[hybrid DFT (HSE06)] Si_C near the interface of SiO2 on polar 4H-SiC faces, structure model 3, SiO2 on silicon-face (0001) 4H-SiC, site in the SiC 0.7 Å away from interface 1, with 4 nearest-neighbour Si (remark: one site in one model): net spin magnetic moment in charge state +2 = 0.00 μB, nearest-neighbor distance of the Si atom, to O, charge state +2 = 1.834 Å, IAO partial charge on Si (charge state +2) = 0.21 e
[hybrid DFT (HSE06)] O vacancy with 2 N in place of 2 O beside it near the interface of Al2O3 on Al0.25Ga0.75N(0001), 0.8 Å from the Ga-face Al0.25Ga0.75N (0001) interface (interface 1) into the amorphous Al2O3 (remark: one site in one model): net spin magnetic moment in charge state 0 = 0.00 μB
[hybrid DFT (HSE06)] interstitial H near the interface of orthorhombic HfO2(100) on amorphous SiO2, 1.8 Å into the amorphous SiO2 from interface 1, bonded to 1 O at charge +1, bonded to 1 Si at charge -1 (remark: one site in one model; the H stays a proton, with its electrons on the stack's own atoms): net spin magnetic moment in charge state 0 = 1 μB, nearest-neighbor distance of the H atom, to O, charge state 0 = 0.970 Å, IAO partial charge on H (charge state 0) = 0.41 e, largest local magnetic moment by Hirshfeld analysis, on Hf, charge state 0 = 0.46 μB
[hybrid DFT (HSE06)] a regular Zn atom (as a self-trapping site) near the interface of amorphous HfO2 on amorphous InGaZn4O7, 4.4 Å into the amorphous InGaZn4O7 from interface 2, at a site bonded to 4 O (remark: one site in one model): net spin magnetic moment in charge state 0 = 0.00 μB
[hybrid DFT (HSE06)] interstitial O near the interface of Al2O3 on 4H-SiC(0001), 5.2 Å into the amorphous Al2O3 from interface 2, the C face, (000-1), of 4H-SiC against Al2O3, bonded to 2 Al at charge 0, bonded to 3 Al at charge -2 (remark: one site in one model; its depth differs with its charge): net spin magnetic moment in charge state -2 = 0.00 μB, nearest-neighbor distance of the O atom, to Al, charge state -2 = 1.834 Å, IAO partial charge on O (charge state -2) = -0.90 e
[hybrid DFT (HSE06)] O replacing a dangling-bond N atom whose back-bonds go to two Al and one Ga, near an interface of Si3N4 on polar Al0.25Ga0.75N, N-face Al0.25Ga0.75N(000-1)/Si3N4, interface no. 2, 1.0 Å on the Al0.25Ga0.75N side (remark: one site in one model): net spin magnetic moment in charge state 0 = 0.00 μB, nearest-neighbor distance of the O atom, to Al, charge state 0 = 1.820 Å, IAO partial charge on O (charge state 0) = -0.83 e
[hybrid DFT (HSE06)] near-interface Ga_Si in an a-SiO2/a-InGaZnO4 stack, distance to interface 1 = 1.3 Å, in a-SiO2, O coordination number 4 (remark: one site in one model): net spin magnetic moment in charge state 0 = 1 μB, nearest-neighbor distance of the Ga atom, to O, charge state 0 = 1.770 Å, IAO partial charge on Ga (charge state 0) = 1.14 e, largest local magnetic moment by Hirshfeld analysis, on O, charge state 0 = 0.53 μB
[RPBE-D3(0) on r2SCAN+rVV10 geometries] one Ar atom on free-standing single-layer 1H-MoSe2 bearing one top-face O-for-Se substitution, at the TS for diffusion through the layer (remark: bonds of the sheet break open; new bonds form within the sheet): total spin moment Ms = 2 μB
[hybrid DFT (HSE06)] interstitial H near the interface of pseudomorphic Al0.5Ga0.5N on GaN(0001), 6.3 Å into the Al0.5Ga0.5N from interface 1, the Ga face, (0001), of GaN against Al0.5Ga0.5N, bonded to 1 Ga + 1 N at charge +1, bonded to 2 Al + 1 Ga at charge -1 (remark: one site in one model): net spin magnetic moment in charge state +1 = 0.00 μB, nearest-neighbor distance of the H atom, to N, charge state +1 = 1.006 Å, IAO partial charge on H (charge state +1) = 0.24 e
[hybrid DFT (HSE06)] an O vacancy with added 2 H near the interface of Al-doped HfO2/SiO2 on Si(001), 0.5 Å into the amorphous SiO2 from interface 2, the first interface of SiO2 with HfO2 (remark: one site in one model; the passivant doesn't stay bonded at the defect): net spin magnetic moment in charge state +2 = 0.00 μB
[hybrid DFT (HSE06)] nitrogen on the oxygen site near the Al2O3/GaN(0001) interface, GaN(0001)/a-Al2O3, Ga face, interface 1, 4.7 Å into a-Al2O3, site coordinated by 3 Al (remark: one site in one model): net spin magnetic moment in charge state +1 = 0.00 μB, nearest-neighbor distance of the N atom, to O, charge state +1 = 1.526 Å, IAO partial charge on N (charge state +1) = -0.69 e
[hybrid DFT (HSE06)] interstitial Si near the interface of Si4O5N2 on Si(001), 1.6 Å into the Si from interface 1, bonded to 1 N + 1 O + 1 Si at charge +2, bonded to 2 Si at charge -1 (remark: one site in one model; the defect moves or rebonds away from this site): net spin magnetic moment in charge state 0 = 0.00 μB, nearest-neighbor distance of the Si atom, to Si, charge state 0 = 2.236 Å, IAO partial charge on Si (charge state 0) = -0.14 e
[hybrid DFT (HSE06)] substitutional Se on the S sublattice next to an adjacent V_S in the same S sublayer of unsupported monolayer 2H-MoS2 (remark: such sites, shapes and spins missed their lab check): overall spin moment when the charge is -1 = 1 μB, separation between the Se atom and its closest neighbour, Mo, for q = -1 = 2.50 Å, Bader (QTAIM) charge of the Se atom, q = -1 = -0.50 e
[hybrid DFT (HSE06)] interstitial oxygen near the interface between amorphous HfO2 and the underlying amorphous In3GaZn2O8, inside the amorphous HfO2 film, 5.1 Å off interface 1, +2 state bonded to 3 hafnium and 1 oxygen, -2 state bonded to 3 hafnium (remark: one site in one model; the defect moves or rebonds away from this site): net spin magnetic moment in charge state 0 = 0.00 μB, nearest-neighbor distance of the O atom, to Hf, charge state 0 = 2.135 Å, IAO partial charge on O (charge state 0) = -0.83 e
[hybrid DFT (HSE06)] interstitial O near the interface of amorphous ZrO2 on amorphous Al2O3, 2.7 Å into the amorphous ZrO2 from interface 1, bonded to 1 Al + 1 O at charge +2, bonded to 3 Al at charge -2 (remark: one site in one model; the defect moves or rebonds away from this site; its depth differs with its charge): net spin magnetic moment in charge state +2 = 0.00 μB, nearest-neighbor distance of the O atom, to O, charge state +2 = 1.364 Å, IAO partial charge on O (charge state +2) = -0.41 e
[hybrid DFT (HSE06)] C on Si's site with added H near the interface of pseudomorphic Si0.75Ge0.25 on Si(001), located in Si0.75Ge0.25, interface 1 at a distance of 3.4 Å (remark: one site in one model): net spin magnetic moment in charge state 0 = 1 μB, largest local magnetic moment by Hirshfeld analysis, on Si, charge state 0 = 0.44 μB
[hybrid DFT (HSE06)] interstitial hydrogen near the SiO2-on-Si0.75Ge0.25(110) interface, Si0.75Ge0.25 strained to Si, depth 0.2 Å in Si0.75Ge0.25 (interface 1), 1-fold Si coordination for q = +1, 1-fold for q = -1 (remark: one site in one model; its rebonding leaves an atom further out short of a bond): net spin magnetic moment in charge state 0 = 1 μB, nearest-neighbor distance of the H atom, to Si, charge state 0 = 1.484 Å, IAO partial charge on H (charge state 0) = -0.13 e, largest local magnetic moment by Hirshfeld analysis, on Si, charge state 0 = 0.43 μB
[hybrid DFT (HSE06)] an O vacancy with added H and F near the interface of GeO2 on Ge(001), 0.4 Å into the amorphous GeO2 from interface 1 (remark: one site in one model): net spin magnetic moment in charge state 0 = 0.00 μB
[r2SCAN+rVV10] one Cl atom on suspended monolayer hexagonal BN with a single B vacancy, its 3 rim atoms substituted with O, atom at the site where it lands: total spin moment Ms = 1 μB
[hybrid DFT (HSE06)] Ge vacancy near the interface in a HfO2/SiO2/Si0.75Ge0.25(001) stack, Si0.75Ge0.25 strained to Si, IF 4, lower (001) Si0.75Ge0.25 face against SiO2, depth 3.1 Å in Si0.75Ge0.25, NN: 2 Ge, 2 Si (remark: one site in one model): net spin magnetic moment in charge state +2 = 0.00 μB, shortest distance between neighbouring atoms across the vacancy, Si-Ge, charge state +2 = 2.70 Å
[hybrid DFT (HSE06)] an As vacancy near the interface of Al2O3 on Ga-terminated GaAs(001), 1.7 Å into the GaAs from interface 1, the upper cation-terminated (001) face of GaAs against Al2O3, at a site bonded to 4 Ga (remark: one site in one model; the defect moves or rebonds away from this site): net spin magnetic moment in charge state -2 = 1 μB, d(Ga–Ga), shortest across the vacancy in the -2 charge state = 2.45 Å, largest local magnetic moment by Hirshfeld analysis, on As, charge state -2 = 0.18 μB
[hybrid DFT (HSE06)] complex of Cr_Mo and a nearby H adatom in unsupported monolayer 2H-MoSe2 (remark: the same atoms are lower as another defect; may be a broken-symmetry spin state; such sites, shapes and spins missed their lab check): overall spin moment when the charge is +1 = 0.0 μB, overall spin moment when the charge is 0 = 1 μB, overall spin moment when the charge is -1 = 2 μB, overall spin moment when the charge is -2 = 3 μB
[hybrid DFT (HSE06)] interstitial H near the SiO2/Si(110) interface, bonded to 1 Si (charge +1) or 1 Si (charge -1), 0.3 Å into Si from interface 1 (remark: one site in one model): net spin magnetic moment in charge state -1 = 0.00 μB, nearest-neighbor distance of the H atom, to Si, charge state -1 = 1.550 Å, IAO partial charge on H (charge state -1) = -0.22 e
[hybrid DFT (HSE06)] N vacancy with added H near the Al2SiO5/GaN(0001) interface, N-face GaN(000-1)/Al2SiO5, interface no. 2, 0.8 Å on the GaN side (remark: one site in one model; its depth differs with its charge): net spin magnetic moment in charge state -2 = 0.00 μB, nearest-neighbor distance of the H atom, to Si, charge state -2 = 1.449 Å, IAO partial charge on H (charge state -2) = -0.20 e
[hybrid DFT (HSE06)] Ge on Ga's site with added H near the interface of Al2O3 on cation-terminated In0.5Ga0.5As(001), 3.6 Å below interface 1 on the In0.5Ga0.5As side, top Al2O3/cation-terminated In0.5Ga0.5As(001) interface (remark: one site in one model): net spin magnetic moment in charge state +1 = 1 μB, largest local magnetic moment by Hirshfeld analysis, on As, charge state +1 = 0.32 μB
[HSE06-D3(BJ) on r2SCAN+rVV10 geometries] isolated Si atom on suspended monolayer h-BN with one B monovacancy, at the TS for diffusion through the layer: total spin moment Ms = 1 μB, calculated Γ-point energy gap Eg in a supercell with 71 sheet atoms = 0.57 eV
[r2SCAN+rVV10] single fluorine atom on a pristine suspended single-layer 1H-MoS2 membrane, at the TS for diffusion through the layer (remark: bonds of the sheet break open): total spin moment Ms = 1 μB
[HSE06+D3(BJ)] V_S–O pair near the amorphous HfO2/1L WS2 heterointerface, 1.5 Å from interface 1 in monolayer WS2 (remark: one site in one model): net spin magnetic moment in charge state 0 = 0.00 μB, nearest-neighbor distance of the O atom, to W, charge state 0 = 2.057 Å, IAO partial charge on O (charge state 0) = -0.68 e
[hybrid DFT (HSE06)] Sc_S in free-standing monolayer 2H-WS2 (remark: the spin is unsure; such sites, shapes and spins missed their lab check): overall spin moment when the charge is +1 = 0.0 μB
[hybrid DFT (HSE06)] O interstitial defect in the vicinity of the monoclinic ZrO2(001)/a-SiO2 interface, 2.4 Å into the monoclinic ZrO2 from interface 1, bonded to 1 O at charge +2, bonded to 1 Si + 1 Zr at charge -2 (remark: one site in one model; the defect moves or rebonds away from this site): net spin magnetic moment in charge state 0 = 0.00 μB, nearest-neighbor distance of the O atom, to Si, charge state 0 = 1.586 Å, IAO partial charge on O (charge state 0) = -0.89 e
[hybrid DFT (HSE06)] Se substituted for the threefold-coordinated N of a dangling bond backed by three Ga, near the interface of SiO2 with the polar faces of GaN, N-face GaN(000-1)/SiO2, interface no. 2, 1.1 Å on the GaN side (remark: one site in one model; its depth differs with its charge): net spin magnetic moment in charge state +2 = 0.00 μB, nearest-neighbor distance of the Se atom, to O, charge state +2 = 1.860 Å, IAO partial charge on Se (charge state +2) = 0.49 e
[hybrid DFT (HSE06)] Hf substituting for Si near the interface between HfO2 and Si(001), 1.3 Å into the Si from interface 2, the lower (001) face of Si against HfO2, at a site bonded to 4 Si (remark: one site in one model; its depth differs with its charge): net spin magnetic moment in charge state +1 = 1 μB, nearest-neighbor distance of the Hf atom, to O, charge state +1 = 1.972 Å, IAO partial charge on Hf (charge state +1) = 0.90 e, largest local magnetic moment by Hirshfeld analysis, on Hf, charge state +1 = 0.45 μB